First-principles data

Formula & Case & Functional & Remark & E$_{B}$(O 1s) − ⟨E$_{B}$(O 1s, defect-free film)⟩ [eV] \\
\hline
am-InGaZnO$_{4}$ & O atom (neighbours Ga at 1.83 Å (which has 4 O), In at 2.18 Å (6 O), In at 2.21 Å (6 O); 3.71 Å from the defect) at an O vacancy holding one H (charge -1; as H on metal; the missing O was bonded to 1 In and 2 Ga; nearest metals Ga at 1.5 Å, Zn at 1.6 Å, Zn at 2.3 Å, Ga at 2.5 Å and Ga at 3.0 Å) & r²SCAN ΔSCF & not checked against measurements; a learned potential made the glass; metals trap two of the electrons, and in HSE06 such forms are almost never as stable as charge +1; without the cell's charged background, about 0.2 eV higher per unit of positive charge & -0.12 \\